Relaxed structures from a DFT study of interstitial C near the interface of nitrided SiO2 on the polar faces of 4H-SiC

They can include metastable forms and reference structures, such as a clean host or a free molecule. Learned potentials proposed many of the starting structures, and made any amorphous part.

A periodic cell (C84H3N13O62Si122, charge +1, net moment 1 μB), relaxed in r2SCAN:
284
Lattice="11.0972 0 0 -0.4268 11.089 0 -0.4669 -0.38 26.8402" pbc="T T T"
C 7.995 0.693 0.545
C 2.034 2.05 0.717
C 3.294 7.277 0.693
C 0.216 7.939 0.686
C 10.138 2.931 0.798
C 6.35 6.505 0.754
N 5.014 1.368 0.925
C 1.224 5.048 0.865
N 8.384 8.777 0.887
N 5.415 9.556 0.866
N 2.459 10.24 0.944
N 10.552 10.961 0.9
N 7.104 3.598 0.973
N 4.202 4.274 0.974
N 9.259 5.814 1.008
Si 7.113 9.998 1.249
Si 9.738 1.127 1.306
Si 6.69 1.893 1.349
Si 5.036 7.842 1.274
Si 2.002 8.541 1.328
Si 10.055 9.279 1.293
Si 1.585 0.315 1.358
Si 3.766 2.578 1.359
Si 0.772 3.322 1.424
Si 8.785 4.125 1.429
Si 5.851 4.766 1.433
Si 2.953 5.504 1.423
Si 8.058 7.066 1.4
Si 4.148 10.748 1.357
Si -0.149 6.239 1.463
C 9.693 1.124 3.215
C 6.719 1.847 3.244
C 5.004 7.762 3.195
C 2.002 8.486 3.229
C 10.135 9.229 3.211
C 7.139 10.019 3.184
C 4.152 10.723 3.249
C 1.587 0.368 3.251
C 3.722 2.58 3.26
C 0.755 3.323 3.295
C 8.84 4.078 3.3
C 5.865 4.817 3.303
C 2.892 5.552 3.294
C -0.11 6.277 3.317
C 7.99 7.047 3.278
Si 8.847 10.477 3.841
Si 6.287 0.13 3.872
Si 3.297 0.859 3.886
Si 0.309 1.594 3.882
Si 8.416 2.343 3.886
Si 5.436 3.078 3.895
Si 2.463 3.817 3.909
Si 10.556 4.551 3.918
Si 7.566 5.318 3.917
Si 4.593 6.052 3.899
Si 1.601 6.774 3.901
Si 9.7 7.528 3.9
Si 6.709 8.288 3.853
Si 3.721 8.995 3.855
Si 0.732 9.728 3.868
C 6.289 0.128 5.778
C 3.301 0.861 5.787
C 0.311 1.596 5.78
C 8.422 2.341 5.786
C 5.441 3.082 5.79
C 2.457 3.821 5.798
C 10.558 4.558 5.803
C 7.567 5.314 5.803
C 4.59 6.052 5.792
C 1.598 6.777 5.795
C 9.7 7.527 5.793
C 6.707 8.273 5.767
C 3.724 8.992 5.768
C 0.739 9.726 5.772
C 8.847 10.471 5.754
Si 1.593 0.36 6.391
Si 9.7 1.101 6.388
Si 6.717 1.848 6.41
Si 3.737 2.588 6.404
Si 0.745 3.325 6.402
Si 8.842 4.074 6.401
Si 5.861 4.813 6.413
Si 2.886 5.55 6.407
Si -0.117 6.293 6.403
Si 7.989 7.041 6.409
Si 5.007 7.773 6.406
Si 2.021 8.499 6.404
Si 10.128 9.249 6.4
Si 7.141 9.989 6.397
Si 4.156 10.717 6.398
C 1.599 0.355 8.286
C 9.7 1.099 8.279
C 6.715 1.852 8.31
C 3.741 2.59 8.293
C 0.743 3.328 8.292
C 8.836 4.081 8.282
C 5.857 4.81 8.31
C 2.887 5.546 8.294
C -0.121 6.299 8.288
C 7.992 7.038 8.309
C 5.007 7.766 8.304
C 2.021 8.494 8.306
C 10.131 9.254 8.303
C 7.142 9.987 8.3
C 4.159 10.715 8.302
Si -0.109 -0.112 8.923
Si 7.997 0.621 8.933
Si 5.006 1.354 8.932
Si 2.04 2.079 8.881
Si 10.102 2.834 8.868
Si 7.139 3.584 8.93
Si 4.154 4.314 8.942
Si 1.173 5.083 8.891
Si 9.276 5.799 8.923
Si 6.285 6.535 8.935
Si 3.304 7.262 8.94
Si 0.307 8.016 8.933
Si 8.425 8.764 8.932
Si 5.439 9.482 8.935
Si 2.456 10.211 8.922
C 10.087 2.84 10.727
C 8.001 0.631 10.842
C 4.995 1.352 10.841
C 2.042 2.072 10.765
C 7.141 3.59 10.833
C 1.169 5.092 10.764
C 9.278 5.802 10.832
C 6.288 6.532 10.837
C 0.298 8.019 10.845
C 8.432 8.776 10.835
C 5.44 9.468 10.845
C 2.461 10.191 10.835
C -0.097 -0.097 10.855
C 4.153 4.309 10.862
C 3.301 7.246 10.851
Si 0.718 3.328 11.193
Si 1.638 0.359 11.384
Si 9.717 1.161 11.448
Si 6.702 1.868 11.441
Si 8.859 4.073 11.437
Si 7.997 7.046 11.434
Si 4.169 10.702 11.446
Si 3.706 2.589 11.468
Si 5.868 4.813 11.477
Si 2.854 5.523 11.486
Si -0.115 6.29 11.466
Si 5.004 7.734 11.485
Si 2.01 8.457 11.467
Si 10.135 9.272 11.473
Si 7.142 9.994 11.458
C 0.679 3.386 12.93
C 6.651 1.886 13.318
C 7.995 7.065 13.303
C 1.77 0.12 13.373
C 9.666 1.219 13.355
C 3.644 2.585 13.4
C 8.875 4.085 13.369
C 5.89 4.822 13.397
C 2.832 5.471 13.429
C -0.134 6.328 13.416
C 4.991 7.7 13.409
C 2.019 8.377 13.357
C 10.133 9.318 13.392
C 7.142 10.008 13.352
C 4.183 10.664 13.352
Si 8.34 2.397 13.943
Si 2.168 3.758 13.927
Si -0.424 4.554 13.889
Si 7.634 5.353 13.94
Si 3.71 8.927 13.939
Si 6.294 0.149 13.964
Si 3.478 0.856 14.03
Si 5.402 3.13 14.011
Si 9.657 7.606 13.967
Si 6.707 8.264 13.98
Si 8.827 10.572 13.975
Si 0.046 2.193 14.148
Si 4.552 5.949 14.064
Si 1.582 6.678 14.098
Si 0.762 9.525 14.085
C 1.043 0.745 14.287
C 0.616 3.612 15.274
H 6.709 8.262 15.46
O 3.684 0.926 15.649
O 8.379 2.214 15.582
O 7.916 5.49 15.553
O 3.513 8.868 15.56
O 8.583 10.764 15.605
N 6.329 0.406 15.705
O 4.545 5.67 15.703
N 9.502 7.801 15.68
N 5.375 3.1 15.767
N 0.796 9.341 15.819
N 1.627 6.723 15.879
Si 7.943 0.765 16.224
Si 5.095 1.461 16.328
Si 2.179 8.344 16.329
H 0.577 3.635 16.359
Si 8.929 6.373 16.464
Si -0.591 8.771 16.716
Si 5.004 4.497 16.756
O 10.274 5.484 16.779
Si 0.58 6.23 17.209
O 6.112 5.178 17.729
O 8.137 6.873 17.748
O 0.052 7.684 17.74
O 7.921 0.881 17.797
O 3.906 3.918 17.839
O 2.651 8.325 17.847
O 9.829 9.729 17.817
O 4.926 1.517 17.933
O 1.141 5.625 18.622
Si 6.827 6.376 18.551
O 5.861 7.664 18.731
Si 3.991 2.58 18.77
O 0.223 0.706 18.897
O 2.514 1.96 18.943
O 1.988 10.383 19.248
Si 10.004 10.474 19.243
Si 7.605 0.362 19.293
O 5.986 10.345 19.31
Si 2.445 8.834 19.36
Si 1.708 0.724 19.56
Si 5.489 8.855 19.772
O 8.535 10.754 19.774
O 7.431 5.825 19.933
Si 0.671 6.353 20.044
O 10.131 6.208 20.113
O 1.414 7.817 20.097
O 3.9 8.838 20.05
O 7.42 1.707 20.159
O 4.611 2.796 20.232
O -0.38 9.807 20.573
O 8.912 3.885 20.848
Si 8.795 5.513 20.753
O 1.493 0.811 21.175
O 6.215 8.47 21.152
Si 7.914 2.703 21.351
O 1.186 5.63 21.4
Si 5.121 2.606 21.755
Si 0.226 10.66 21.843
O 6.54 3.379 21.901
O 5.435 1.063 22.163
O 8.573 6.119 22.222
O 7.61 10.428 22.169
O 8.651 1.844 22.512
Si 6.617 9.21 22.517
O 10.541 0.076 22.763
O 3.977 3.113 22.758
O 1.254 9.875 22.819
Si 8.983 0.335 23.009
Si 1.294 5.77 23.006
O 5.326 9.806 23.275
O 2.354 6.909 23.442
O 7.352 8.155 23.446
Si 5.28 0.231 23.546
Si 7.732 6.599 23.495
O 1.828 4.363 23.565
O 6.396 5.698 23.662
O -0.099 6.126 23.732
O 3.718 0.208 23.874
Si 3.184 3.653 24.048
Si 2.037 10.338 24.17
O 8.635 0.011 24.575
O 4.595 7.307 24.703
O 6.142 0.87 24.783
O 4.203 4.669 24.786
Si 5.301 5.85 24.83
O 8.635 6.52 24.813
Si 2.997 7.508 24.791
O 2.576 9.042 24.945
O 1.506 0.116 25.133
O 2.655 2.519 25.075
Si 10.128 6.043 25.094
O -0.049 2.148 25.207
O 8.273 2.366 25.352
Si 7.606 0.863 25.512
O 9.993 4.461 25.462
Si 1.427 1.64 25.68
Si 9.741 2.904 25.818
O 2.529 6.682 26.119
O -0.283 7.138 26.118
O 6.142 5.847 26.206
H 0.801 4.673 26.615

A periodic cell (C84H3N13O62Si122, net moment 2 μB), relaxed in r2SCAN:
284
Lattice="11.0972 0 0 -0.4268 11.089 0 -0.4669 -0.38 26.8402" pbc="T T T"
C 7.979 0.708 0.531
C 2.016 2.064 0.711
C 6.333 6.524 0.749
C 3.278 7.293 0.685
C 0.201 7.956 0.676
C 10.121 2.947 0.787
N 4.996 1.384 0.909
C 1.208 5.064 0.853
N 8.366 8.792 0.875
N 5.397 9.572 0.854
N 2.441 10.256 0.931
N 10.535 10.977 0.887
N 7.085 3.616 0.958
N 4.184 4.291 0.963
N 9.241 5.832 0.995
Si 7.095 10.013 1.241
Si 9.72 1.142 1.297
Si 6.672 1.909 1.335
Si 5.019 7.859 1.272
Si 1.986 8.556 1.321
Si 10.037 9.295 1.284
Si 4.131 10.764 1.348
Si 1.567 0.329 1.351
Si 3.749 2.595 1.351
Si 0.755 3.339 1.416
Si 8.767 4.144 1.418
Si 5.833 4.784 1.425
Si 2.936 5.521 1.417
Si 8.04 7.083 1.395
Si -0.166 6.257 1.453
C 1.569 0.383 3.237
C 9.673 1.14 3.2
C 6.701 1.863 3.225
C 3.705 2.598 3.247
C 4.985 7.779 3.189
C 1.985 8.501 3.217
C 10.116 9.244 3.197
C 7.12 10.034 3.171
C 4.135 10.739 3.236
C 0.736 3.342 3.281
C 8.82 4.096 3.285
C 5.846 4.836 3.292
C 2.875 5.569 3.283
C -0.128 6.293 3.302
C 7.97 7.064 3.269
Si 8.827 10.493 3.831
Si 6.271 0.148 3.862
Si 3.28 0.875 3.875
Si 0.29 1.611 3.868
Si 8.395 2.362 3.873
Si 5.42 3.097 3.885
Si 2.445 3.836 3.9
Si 10.535 4.569 3.907
Si 7.546 5.336 3.913
Si 4.574 6.07 3.898
Si 1.582 6.789 3.894
Si 9.68 7.542 3.891
Si 6.69 8.304 3.851
Si 3.703 9.012 3.851
Si 0.713 9.743 3.857
C 8.825 10.486 5.738
C 6.273 0.146 5.764
C 3.284 0.879 5.767
C 0.289 1.614 5.758
C 8.398 2.362 5.766
C 5.428 3.102 5.772
C 2.439 3.84 5.783
C 10.533 4.578 5.785
C 7.545 5.332 5.796
C 4.569 6.07 5.789
C 1.577 6.79 5.782
C 9.677 7.537 5.776
C 6.685 8.29 5.763
C 3.703 9.01 5.758
C 0.717 9.739 5.753
Si 1.573 0.376 6.37
Si 9.673 1.123 6.367
Si 6.697 1.867 6.405
Si 3.726 2.608 6.386
Si 0.72 3.347 6.381
Si 8.821 4.092 6.397
Si 5.841 4.831 6.416
Si 2.865 5.567 6.41
Si -0.138 6.308 6.4
Si 7.968 7.057 6.41
Si 4.984 7.792 6.413
Si 1.997 8.511 6.394
Si 10.105 9.256 6.383
Si 7.12 10.006 6.398
Si 4.141 10.738 6.387
C 9.667 1.123 8.24
C 1.576 0.372 8.25
C 6.693 1.871 8.303
C 3.736 2.614 8.259
C 0.717 3.354 8.255
C 8.816 4.097 8.274
C 5.836 4.83 8.309
C 2.866 5.566 8.297
C -0.143 6.315 8.283
C 7.969 7.054 8.308
C 4.981 7.788 8.311
C 1.995 8.504 8.285
C 10.103 9.253 8.268
C 7.119 10.003 8.3
C 4.147 10.738 8.279
Si 2.029 2.119 8.818
Si 10.938 -0.108 8.858
Si 7.975 0.64 8.931
Si 4.983 1.373 8.935
Si 10.086 2.847 8.855
Si 7.12 3.6 8.933
Si 4.133 4.329 8.949
Si 1.149 5.098 8.893
Si 9.256 5.814 8.928
Si 6.26 6.556 8.945
Si 0.284 8.033 8.935
Si 8.404 8.78 8.938
Si 2.448 10.219 8.883
Si 3.275 7.286 8.956
Si 5.411 9.508 8.951
C -0.166 -0.104 10.728
C 2.044 2.12 10.657
C 10.082 2.846 10.713
C 7.982 0.648 10.836
C 4.975 1.374 10.848
C 7.126 3.606 10.831
C 1.147 5.101 10.766
C 9.26 5.813 10.832
C 6.261 6.557 10.845
C 8.411 8.791 10.843
C 2.45 10.206 10.761
C 4.13 4.325 10.87
C 3.262 7.283 10.873
C 0.274 8.033 10.853
C 5.401 9.505 10.867
Si 1.577 0.394 11.148
Si 0.723 3.323 11.18
Si 9.718 1.153 11.431
Si 8.855 4.074 11.434
Si 7.979 7.06 11.444
Si 6.689 1.881 11.451
Si 3.677 2.591 11.49
Si 5.85 4.83 11.48
Si 2.831 5.548 11.495
Si -0.132 6.293 11.483
Si 4.971 7.767 11.504
Si 1.968 8.524 11.499
Si 10.126 9.3 11.48
Si 7.115 10.014 11.468
Si 4.109 10.743 11.491
C 1.579 0.347 12.872
C 0.739 3.286 12.921
C 9.739 1.18 13.342
C 6.678 1.894 13.327
C 7.99 7.069 13.314
C 3.658 2.602 13.443
C 8.894 4.065 13.356
C 5.888 4.84 13.392
C 2.815 5.519 13.432
C -0.138 6.275 13.433
C 4.958 7.737 13.43
C 1.951 8.519 13.416
C 10.128 9.332 13.423
C 7.112 10.024 13.362
C 4.098 10.731 13.428
Si 8.41 2.368 13.928
Si 2.197 3.765 13.93
Si -0.384 4.425 13.894
Si 7.645 5.337 13.928
Si 6.261 0.172 13.984
Si 5.424 3.141 14.016
Si 9.667 7.592 13.98
Si 6.691 8.276 13.986
Si 3.669 8.984 13.983
Si 8.819 10.565 13.963
Si 0.294 1.92 14.1
Si 4.543 5.975 14.061
Si 1.552 6.729 14.104
Si 3.365 0.916 14.235
C 1.54 0.475 14.26
Si 0.698 9.705 14.258
C 0.684 3.461 15.249
H 6.706 8.268 15.468
O 8.454 2.202 15.572
O 7.909 5.44 15.55
O 3.473 8.876 15.608
O 8.627 10.739 15.607
N 6.392 0.428 15.729
O 4.545 5.688 15.704
N 9.498 7.736 15.702
O 3.794 1.016 15.816
N 5.47 3.146 15.778
N 1.612 6.701 15.896
N 0.738 9.283 15.963
Si 8.012 0.763 16.217
H 0.659 3.487 16.336
Si 5.225 1.524 16.387
Si 2.149 8.316 16.37
Si 8.955 6.285 16.451
Si 5.019 4.517 16.747
O 10.303 5.389 16.746
Si 10.458 8.681 16.796
Si 0.581 6.165 17.214
O 7.999 0.886 17.797
O 3.907 3.919 17.814
O 6.098 5.192 17.756
O 8.207 6.765 17.771
O -0.004 7.576 17.81
O 2.647 8.236 17.883
O 9.727 9.613 17.9
O 5.108 1.611 18.006
O 1.146 5.566 18.638
Si 6.863 6.364 18.555
O 5.953 7.697 18.7
O 0.307 0.603 18.806
Si 4.044 2.601 18.768
O 2.602 1.887 18.904
Si 10.016 10.451 19.247
Si 7.647 0.406 19.293
O 2.063 10.328 19.301
O 6.056 10.354 19.327
Si 2.494 8.774 19.386
Si 1.767 0.671 19.519
O 9.03 -0.203 19.834
Si 5.554 8.856 19.758
O 7.423 5.827 19.965
Si 0.68 6.323 20.043
O 3.968 8.788 20.042
O 10.138 6.204 20.14
O 1.454 7.772 20.136
O 7.4 1.749 20.152
O 4.58 2.882 20.256
O -0.369 9.787 20.581
Si 8.795 5.527 20.773
O 8.913 3.9 20.882
O 1.486 0.817 21.125
O 6.272 8.458 21.143
Si 7.905 2.718 21.36
O 1.181 5.591 21.407
Si 5.109 2.641 21.76
Si 0.235 10.674 21.822
O 6.537 3.393 21.927
O 5.409 1.087 22.14
O 8.568 6.151 22.236
O 7.624 10.426 22.18
O 8.642 1.846 22.512
Si 6.622 9.214 22.511
O 10.555 0.098 22.75
O 3.974 3.132 22.783
O 1.266 9.902 22.805
Si 8.996 0.344 23.005
Si 1.281 5.77 23.005
O 5.307 9.819 23.222
O 2.335 6.92 23.432
Si 5.276 0.244 23.517
Si 7.718 6.616 23.505
O 7.324 8.17 23.479
O 1.815 4.376 23.599
O 6.385 5.708 23.662
O -0.113 6.137 23.725
O 3.721 0.224 23.881
Si 3.177 3.669 24.068
Si 2.036 10.358 24.164
O 8.655 0.025 24.575
O 4.578 7.323 24.681
O 6.154 0.867 24.75
O 4.195 4.687 24.805
Si 5.289 5.87 24.828
O 8.622 6.533 24.822
Si 2.98 7.521 24.779
O 2.565 9.056 24.935
O 1.498 0.132 25.124
O 2.651 2.527 25.086
Si 10.117 6.056 25.09
O -0.059 2.162 25.199
O 8.262 2.379 25.339
Si 7.607 0.87 25.499
O 9.981 4.473 25.451
Si 1.414 1.652 25.679
Si 9.729 2.916 25.81
O 2.52 6.697 26.109
O -0.291 7.153 26.107
O 6.132 5.884 26.199
H 0.788 4.69 26.603

A periodic cell (C84H3N13O62Si122, charge -2), relaxed in r2SCAN:
284
Lattice="11.0972 0 0 -0.4268 11.089 0 -0.4669 -0.38 26.8402" pbc="T T T"
C 7.975 0.721 0.527
C 2.013 2.077 0.706
C 6.326 6.537 0.745
C 3.274 7.305 0.68
C 0.197 7.969 0.672
C 10.117 2.959 0.784
C 1.203 5.078 0.848
N 5.393 9.584 0.848
N 4.992 1.397 0.903
N 8.362 8.805 0.869
N 2.438 10.269 0.925
N 10.531 10.99 0.88
N 7.081 3.629 0.951
N 4.18 4.304 0.955
N 9.237 5.845 0.986
Si 7.091 10.025 1.246
Si 9.717 1.154 1.3
Si 6.668 1.923 1.337
Si 5.014 7.873 1.275
Si 1.983 8.57 1.321
Si 10.033 9.308 1.286
Si 1.564 0.342 1.355
Si 3.746 2.608 1.354
Si 0.751 3.353 1.417
Si 8.762 4.157 1.42
Si 5.828 4.797 1.427
Si 2.932 5.534 1.419
Si 8.035 7.096 1.395
Si 4.127 10.777 1.352
Si -0.171 6.271 1.454
C 1.565 0.398 3.233
C 9.669 1.154 3.196
C 6.697 1.877 3.221
C 3.701 2.612 3.241
C 4.981 7.794 3.184
C 1.981 8.516 3.211
C 10.112 9.259 3.191
C 7.116 10.049 3.167
C 4.131 10.754 3.232
C 0.732 3.356 3.275
C 8.816 4.11 3.279
C 5.843 4.85 3.286
C 2.871 5.584 3.278
C -0.132 6.309 3.296
C 7.965 7.078 3.262
Si 8.823 10.507 3.837
Si 6.266 0.162 3.869
Si 3.276 0.89 3.881
Si 0.287 1.625 3.873
Si 8.392 2.376 3.879
Si 5.416 3.111 3.889
Si 2.442 3.85 3.904
Si 10.531 4.584 3.91
Si 7.542 5.35 3.915
Si 4.571 6.084 3.901
Si 1.578 6.805 3.898
Si 9.675 7.557 3.894
Si 6.686 8.319 3.855
Si 3.698 9.027 3.857
Si 0.709 9.757 3.862
C 0.713 9.755 5.748
C 8.821 10.501 5.733
C 6.267 0.161 5.762
C 3.28 0.895 5.763
C 0.285 1.629 5.751
C 8.394 2.376 5.762
C 5.424 3.118 5.767
C 2.436 3.857 5.776
C 10.53 4.595 5.777
C 7.542 5.348 5.789
C 4.568 6.087 5.78
C 1.573 6.808 5.777
C 9.672 7.555 5.769
C 6.681 8.305 5.757
C 3.699 9.026 5.756
Si 1.568 0.391 6.384
Si 9.673 1.136 6.378
Si 6.692 1.883 6.415
Si 3.721 2.623 6.397
Si 0.718 3.362 6.387
Si 8.818 4.108 6.402
Si 5.838 4.847 6.422
Si 2.864 5.584 6.413
Si -0.144 6.326 6.404
Si 7.965 7.073 6.417
Si 4.981 7.809 6.419
Si 1.992 8.53 6.408
Si 10.102 9.273 6.395
Si 7.116 10.021 6.406
Si 4.133 10.754 6.404
C 1.571 0.389 8.246
C 9.668 1.134 8.238
C 0.715 3.373 8.243
C 6.687 1.886 8.298
C 3.731 2.63 8.255
C 8.812 4.114 8.265
C 5.834 4.847 8.303
C 2.868 5.587 8.281
C -0.15 6.336 8.271
C 7.966 7.07 8.302
C 4.979 7.806 8.304
C 1.99 8.525 8.285
C 10.102 9.271 8.268
C 7.115 10.018 8.293
C 4.135 10.754 8.284
Si 2.023 2.129 8.84
Si -0.15 -0.092 8.892
Si 7.973 0.656 8.936
Si 10.084 2.862 8.856
Si 7.117 3.615 8.94
Si 1.149 5.123 8.882
Si 9.254 5.829 8.934
Si 0.28 8.05 8.948
Si 8.403 8.798 8.948
Si 2.43 10.243 8.923
Si 4.973 1.39 8.953
Si 4.128 4.345 8.956
Si 6.257 6.574 8.95
Si 3.271 7.308 8.963
Si 5.405 9.527 8.961
C -0.158 -0.097 10.745
C 2.03 2.132 10.654
C 10.077 2.86 10.696
C 1.153 5.144 10.728
C 7.974 0.663 10.822
C 7.125 3.62 10.826
C 9.259 5.825 10.829
C 6.26 6.573 10.839
C 8.409 8.803 10.841
C 2.427 10.224 10.788
C 4.963 1.389 10.852
C 4.128 4.342 10.857
C 3.262 7.306 10.864
C 0.268 8.045 10.852
C 5.397 9.523 10.86
Si 0.725 3.362 11.153
Si 1.569 0.419 11.323
Si 9.72 1.159 11.427
Si 8.862 4.082 11.443
Si 7.979 7.074 11.448
Si 6.68 1.892 11.456
Si 3.651 2.604 11.52
Si 5.844 4.843 11.478
Si 2.832 5.572 11.486
Si -0.128 6.303 11.494
Si 4.968 7.788 11.505
Si 1.959 8.543 11.517
Si 10.13 9.315 11.498
Si 7.112 10.032 11.469
Si 4.087 10.755 11.512
C 0.711 3.427 12.866
C 1.68 0.763 12.993
C 9.755 1.19 13.308
C 6.684 1.907 13.325
C 7.989 7.078 13.316
C 3.691 2.671 13.448
C 8.894 4.075 13.355
C 5.897 4.863 13.38
C 2.823 5.551 13.406
C -0.148 6.293 13.439
C 4.958 7.758 13.424
C 1.939 8.517 13.426
C 10.126 9.323 13.427
C 7.118 10.044 13.355
C 4.088 10.736 13.423
Si 0.453 1.838 13.894
Si 8.438 2.367 13.914
Si 2.201 3.792 13.89
Si -0.369 4.423 13.903
Si 7.642 5.341 13.914
Si 6.24 0.181 13.97
Si 5.42 3.163 14.004
Si 4.544 5.994 14.041
Si 9.668 7.597 13.98
Si 6.691 8.298 13.974
Si 3.653 9.006 13.984
Si 8.847 10.587 13.95
Si 3.212 0.92 14.126
Si 1.548 6.728 14.086
Si 0.69 9.703 14.325
C 1.473 0.336 14.491
C 0.774 3.431 15.187
O 7.874 5.425 15.548
H 6.708 8.286 15.457
O 8.461 2.206 15.563
O 3.474 8.824 15.614
O 8.627 10.736 15.599
N 6.398 0.428 15.717
O 3.807 1.056 15.722
O 4.553 5.699 15.692
N 9.489 7.692 15.715
N 5.503 3.162 15.773
N 1.62 6.636 15.896
N 0.732 9.176 16.022
Si 8.015 0.766 16.186
Si 5.204 1.526 16.325
H 0.798 3.412 16.279
Si 8.95 6.234 16.437
Si 2.154 8.249 16.367
Si 5.01 4.511 16.719
O 10.286 5.317 16.735
Si 10.461 8.593 16.825
Si 0.579 6.079 17.185
O 8.013 0.876 17.779
O 3.89 3.908 17.792
O 6.059 5.185 17.777
O 8.219 6.697 17.783
O -0.027 7.466 17.841
O 2.665 8.158 17.888
O 9.716 9.52 17.938
O 5.094 1.594 17.965
Si 6.854 6.346 18.544
O 1.139 5.493 18.637
Si 4.026 2.574 18.712
O 5.97 7.699 18.691
O 0.285 0.557 18.802
O 2.586 1.853 18.874
Si 9.995 10.406 19.243
Si 7.642 0.394 19.258
O 2.046 10.284 19.283
O 6.042 10.352 19.32
Si 2.492 8.733 19.363
Si 1.757 0.634 19.478
Si 5.548 8.852 19.74
O 9.011 -0.226 19.829
O 7.392 5.831 19.98
Si 0.664 6.299 20.002
O 3.963 8.772 20.039
O 7.389 1.728 20.139
O 10.121 6.185 20.14
O 1.449 7.743 20.13
O 4.548 2.844 20.223
O -0.394 9.764 20.6
Si 8.775 5.518 20.759
O 8.889 3.889 20.871
O 1.49 0.793 21.095
O 6.261 8.463 21.136
Si 7.88 2.706 21.337
O 1.156 5.58 21.392
Si 5.079 2.625 21.72
Si 0.227 10.673 21.808
O 6.506 3.379 21.898
O 5.388 1.077 22.131
O 8.563 6.13 22.236
O 7.632 10.414 22.187
O 8.612 1.846 22.506
Si 6.618 9.21 22.501
O 10.556 0.126 22.74
O 3.953 3.125 22.756
O 1.252 9.909 22.81
Si 8.993 0.351 22.998
Si 1.263 5.771 22.982
O 5.311 9.82 23.226
O 2.317 6.92 23.42
Si 5.273 0.244 23.512
Si 7.713 6.606 23.497
O 7.312 8.158 23.468
O 1.803 4.381 23.587
O 6.381 5.697 23.66
O -0.123 6.141 23.721
O 3.72 0.219 23.889
Si 3.164 3.667 24.044
Si 2.026 10.361 24.163
O 8.657 0.037 24.572
O 4.564 7.319 24.649
O 6.155 0.875 24.739
O 4.187 4.681 24.781
Si 5.277 5.869 24.817
O 8.614 6.535 24.818
Si 2.967 7.518 24.766
O 2.552 9.052 24.927
O 1.493 0.137 25.124
O 2.642 2.529 25.067
Si 10.112 6.063 25.087
O -0.064 2.168 25.196
O 8.259 2.388 25.333
O 9.978 4.478 25.445
Si 7.606 0.879 25.497
Si 1.409 1.659 25.68
Si 9.725 2.924 25.811
O 2.522 6.698 26.101
O -0.297 7.165 26.099
O 6.111 5.896 26.191
H 0.786 4.704 26.599
